Calculated properties

Hf2Pt3Zn2 (space group C2/m) / r²SCAN / mean imaginary part of the interband dielectric function from 800 to 2500 nm: 37